First-principles data

Compound, Symmetry, Case, Theory, Remark, Calculated maximum bandgap in the neighbourhood of the Fermi energy [eV], Calculated energy of the lowest unoccupied state relative to the highest occupied state [eV]
ZnFr4P2, #166, "V_Zn (q = 0), supercell of 28 atoms", HSE06, doubtful, 0.786, 0.786
AlInPAs, #1, "V_Al (q = 0) (next to 3 As and 1 P), supercell of 32 atoms", MGGAC, -, 1.793, 0.000
Zn2CdMgTe4, #160, -, HSE06, -, 1.829, 1.829
Ba4SeTe3, #65, -, HSE06, -, 2.366, 2.366